alpha-Al2O3, point defect Li_i, charge state +1, free-carrier scattering neglected, defect concentration 1 × 10²⁰ cm⁻³
functional: r²SCAN + T-matrix and Boltzmann transport
remark: this method missed its lab check on dopants that give free carriers; the defect's scattering is probably a little low
average phonon-defect scattering rate at 2 THz: 0.092 ns⁻¹
average phonon-defect scattering rate at 3 THz: 0.46 ns⁻¹
average phonon-defect scattering rate at 4 THz: 1.6 ns⁻¹
average phonon-defect scattering rate at 6 THz: 14 ns⁻¹
average phonon-defect scattering rate at 8 THz: 65 ns⁻¹
average phonon-defect scattering rate at 12 THz: 100 ns⁻¹

β-Ga2O3 (C2/m), vacancy on O's site, threefold (two octahedral Ga neighbors) O site, neutral, 1e20 defects/cm³
functional: HSE06 (partly with r²SCAN force constants) + T-matrix and Boltzmann transport
remark: the same calculation in r2SCAN missed its lab check; the longest shear waves are probably too slow; a lower structure may have been missed; this charge state may not be the stable one
average phonon-defect scattering rate at 1 THz: 11 ns⁻¹